Computed values

hybrid DFT (HSE06) gives a tungsten-for-molybdenum substitution (W_Mo) (next to 3 Mo, 1 Ti and 12 V) in Mo3V8Ti (P3m1, no. 156) (1 out of 9) a substitution energy of -0.20 eV.

hybrid DFT (HSE06) gives a phosphorus-for-sulfur substitution (P_S) (site 2 of 4) in SnMo3S4Se4 (P3m1, no. 156) (1 out of 12) (remark: doubtful: it includes the strain energy of another functional's geometry) a substitution energy of 1.48 eV.